Computed values

[rev-vdW-DF2] Al(N(CH3)2)(Me-amd) adsorbed on Al/Ni-terminated NiAl(110), Me-amd: N,N'-dimethylacetamidinate (remark: this method missed its lab check): formation energy (against Al(s), CH4(g), NH3(g) and H2(g)) = 2.88 eV
[RPBE//rev-vdW-DF2] decomposition of chemisorbed or physisorbed HCN to surface-bound CH and N on Co/Si-terminated CoSi2(110): activation barrier from the adsorbed reactant = 1.12 eV, energy of the transition state relative to the gas-phase reactant = 0.34 eV
[r²SCAN] a-In–Ga–Zn–O with cation ratio In:Ga:Zn = 1:3:2, Zn atom (bonded to 4 O at 1.98 to 2.12 Å), defect-free, melt-quenched sample 2 (remark: such values missed their lab check; a learned potential made the glass): quadrupole coupling C_Q of ⁶⁷Zn = -20.3 MHz, field-gradient asymmetry η = 0.31
[HSE06-D3(BJ)//r2SCAN+rVV10] clean (110)-oriented AlAs surface, reaction Zn(CH3)2(g) → ZnCH3* + CH3* (dissociative adsorption; ZnCH3 goes to the As atom and CH3 to the Al atom) at two bonded surface atoms (bare Al and bare As), in-plane supercell area 1.36 nm² (remark: not checked against measurements): adsorption energy before reaction (negative if bound) = -1.61 eV, reaction energy (from the separated reactants to the product) = -1.73 eV